Calculated properties

[r²SCAN+U] trigonal FeBi2O6 [P321, No. 150] (remark: the magnetic order is undecided): absolute spin polarisation at the Fermi level = 17 %